Simulation summary

formula	symmetry	case	method	remark	result
AlFeF5(100)	Immm, #71	film 7.2 angstroms in thickness	PBEsol	-	surface energy σ 0.63 J m-2
rhombohedral CuLaO3(11-20)	-	film 5.5 angstroms in thickness	LDA	doubtful	work function Φ 6.55 eV
WTi2Si6	-	(100) slab, film thickness ca. 8 Å, Miller indices {001} in the underlying tetragonal lattice, Ge substitution at the outermost Si positions	PBE	-	average DOS within approximately ±0.2 eV of the Fermi level 0.540 states/eV per atom
MoGeO4	Cmmm, #65	-	SevenNet-0 (machine-learned potential)	not the ground state; doubtful: it relaxed to a cell whose proportions differ from the given one's by over 8%	Voigt–Reuss–Hill shear modulus 62.79 GPa; E_VRH 170.8 GPa; ν_H 0.360; v_L (polycrystal) 6.988 km s⁻¹; transverse wave speed c_T in a polycrystalline solid 3.267 km s⁻¹; θ_D from the mean sound velocity 493.2 K